We ran LDA on Cu4Pd7Ti in P-3m1, no. 164 (remark: doubtful: it includes the strain energy of another functional's geometry) and found that its ΔH_f is -0.19 eV per atom.